Within DFT-PBE, barium calcium niobium oxide (Ba$_2$CaNb$_3$O$_9$) (space group Cmmm) ([100] axis strained uniaxially by +2%) is found to have a density of states within about 0.4 eV of the Fermi level of 0.237 states/eV per atom.

Within DFT (r2SCAN), PbRuO3 (space group I4/mcm) is found to have a density of states within about 0.4 eV of the Fermi level of 0.374 states/eV per atom, a spin polarisation near the Fermi level of -57.05 % and a largest spin moment on one atom of 1.347 μB.

Within MS2, lead silicide (PbSi$_2$) (space group P3m1) (with the lattice vectors of SnSi$_2$) is found to have a density of states within about 0.4 eV of the Fermi level of 0.132 states/eV per atom.

Within revPBE, BrCsKNO$_8$ (space group I$\bar{4}$m2) (remark: doubtful: the average over energy may be far from the value at the Fermi level itself, and can even change the other way) is found to have a density of states within about 0.4 eV of the Fermi level of 0.636 states/eV per atom.

Within DFT-PBE, ordered SnS$_{0.25}$Se$_{0.625}$Te$_{0.125}$ (space group Pm) (with the lattice vectors of Ge$_8$S$_2$Se$_5$Te) is found to have a density of states within about 0.4 eV of the Fermi level of 0.092 states/eV per atom.

Within RPBE, C14 Laves phase Fe$_2$Nb (space group P6$_3$/mmc) is found to have a density of states within about 0.4 eV of the Fermi level of 1.308 states/eV per atom, a spin polarisation near the Fermi level of -5.28 % and a largest spin moment on one atom of 1.574 μB.

titanium tin selenide (TiSn$_3$Se$_8$) (space group P2/m) (under biaxial strain of +2.25% in the (100) plane) was studied in DFT-PBE, where its density of states within about 0.4 eV of the Fermi level equals 0.364 states/eV per atom.

PtS2 (space group Pa-3) was studied in optB88-vdW, where its density of states within about 0.4 eV of the Fermi level equals 0.719 states/eV per atom, its shear modulus (Hill average) equals 45.37 GPa, its Young's modulus (Hill average) equals 122.4 GPa, its energy relative to the octahedral (1T) structure equals 249.7 meV/atom, its Poisson's ratio (Hill average) equals 0.348 and its longitudinal speed of sound in a polycrystal equals 4.856 km/s.

ordered Zr$_{0.5}$Ti$_{0.5}$Mo$_{0.5}$W$_{0.5}$O$_4$ (space group Pm) was studied in DFT-PBE, where its density of states within about 0.4 eV of the Fermi level equals 0.474 states/eV per atom and its spin polarisation near the Fermi level equals 16.80 %.

Within optB88-vdW, S$_4$Sn$_3$Te$_4$Ti (space group C2/m) is found to have a density of states within about 0.4 eV of the Fermi level of 0.415 states/eV per atom.

tantalum niobium nitride (TaNb$_2$N$_3$) (space group C2/m) (P = 15 GPa) was studied in DFT (LDA), where its density of states within about 0.4 eV of the Fermi level equals 0.379 states/eV per atom.

Within DFT-PBEsol, Zr5CuSn3 (space group P63/mcm) (+3% uniaxial strain along [0001], other dimensions held) is found to have a density of states within about 0.4 eV of the Fermi level of 0.811 states/eV per atom, an energy relative to the unstrained cell of 11.45 meV/atom and a uniaxial stress, positive in tension of 5.876 GPa.

the Ca-Mg-Sc compound CaMg$_4$Sc (space group P$\bar{6}$m2) was studied in LAK, where its density of states within about 0.4 eV of the Fermi level equals 0.760 states/eV per atom.

Within DFT-PBE, Ti2NbMoS8 (space group C2/m) (-0.5% biaxial strain in the (100) plane) is found to have a density of states within about 0.4 eV of the Fermi level of 0.472 states/eV per atom.

Within DFT (r2SCAN), NbTi2C2Si (space group P-6m2) (remark: doubtful: the average over energy may be far from the value at the Fermi level itself, and can even change the other way) is found to have a density of states within about 0.4 eV of the Fermi level of 0.367 states/eV per atom.

Ti6AlSiC4 (space group P-6m2) (+3% biaxial strain in the (0001) plane, other dimensions held) was studied in DFT-PBEsol (remark: doubtful: the average over energy may be far from the value at the Fermi level itself, and can even change the other way), where its density of states within about 0.4 eV of the Fermi level equals 0.325 states/eV per atom.

ordered Sn$_{0.25}$Ge$_{0.75}$ (space group I$\bar{4}$2d) was studied in WC, where its density of states within about 0.4 eV of the Fermi level equals 0.067 states/eV per atom.

ordered Hf$_{0.25}$Zr$_{0.25}$Ti$_{0.5}$Si$_2$ (space group Cm) was studied in DFT (r2SCAN), where its density of states within about 0.4 eV of the Fermi level equals 0.246 states/eV per atom.

Within DFT (r2SCAN), NbPt2Si3 (space group Pmc21) is found to have a density of states within about 0.4 eV of the Fermi level of 0.279 states/eV per atom.

Within DFT (LDA), ordered W$_{0.5}$Mo$_{0.5}$Al$_5$ (space group P312) ([1$\bar{1}$00] axis strained uniaxially by +0.75%) is found to have a density of states within about 0.4 eV of the Fermi level of 0.182 states/eV per atom, an energy relative to the unstrained cell of 0.589 meV/atom and a uniaxial stress, positive in tension of 1.714 GPa.

the Pt-Cu-Al compound PtCu$_5$Al$_6$ (space group Pmmm) was studied in DFT (r2SCAN), where its density of states within about 0.4 eV of the Fermi level equals 0.212 states/eV per atom.

Within DFT (LDA), hafnium molybdenum nitride (HfMo$_2$N$_3$) (space group P$\bar{6}$m2) is found to have a density of states within about 0.4 eV of the Fermi level of 0.411 states/eV per atom.

ordered Mg$_{0.5}$Zn$_{0.5}$ (space group P6$_3$/mmc) ([0001] axis strained uniaxially by +1.2%) was studied in DFT-PBE, where its density of states within about 0.4 eV of the Fermi level equals 0.337 states/eV per atom and its uniaxial stress, positive in tension equals 0.459 GPa.

Within DFT-PBE, GeSi5C5Sn (space group P3m1) is found to have a density of states within about 0.4 eV of the Fermi level of 0.122 states/eV per atom.

ordered SnS$_{0.25}$Se$_{1.75}$ (space group Pm) was studied in DFT (LDA), where its density of states within about 0.4 eV of the Fermi level equals 0.232 states/eV per atom.

ordered Hf$_{1.5}$Ti$_{0.5}$NbN$_3$ (space group C2/m) ([001] axis strained uniaxially by -3%) was studied in DFT-PBEsol, where its density of states within about 0.4 eV of the Fermi level equals 0.356 states/eV per atom.

Within DFT-PBEsol, hafnium vanadium oxide (HfV$_3$O$_8$) (space group Pm) is found to have a density of states within about 0.4 eV of the Fermi level of 0.338 states/eV per atom and a spin polarisation near the Fermi level of 82.24 %.

Within MS2, tungsten tantalum silicide (W$_3$TaSi$_8$) (space group P2/m) is found to have a density of states within about 0.4 eV of the Fermi level of 0.224 states/eV per atom.

In5Al2N5Sb2 (space group R3m) was studied in rev-vdW-DF2, where its density of states within about 0.4 eV of the Fermi level equals 0.189 states/eV per atom.

lithium lanthanum vanadium arsenide (LiLaVAs$_2$) (space group Pmmm) (moments aligned ferromagnetically) was studied in DFT-PBEsol, where its density of states within about 0.4 eV of the Fermi level equals 0.622 states/eV per atom, its spin polarisation near the Fermi level equals 22.96 % and its largest spin moment on one atom equals 1.839 μB.

molybdenum chromium nitride (Mo$_7$CrN$_8$) (space group Pmm2) was studied in DFT-PBEsol, where its density of states within about 0.4 eV of the Fermi level equals 0.468 states/eV per atom.

HfV2TiSi8 (space group Cm) (+1% biaxial strain in the (001) plane, other dimensions held) was studied in DFT (r2SCAN), where its density of states within about 0.4 eV of the Fermi level equals 0.430 states/eV per atom, its energy relative to the unstrained cell equals 2.633 meV/atom and its mean in-plane stress, positive in tension equals 2.890 GPa.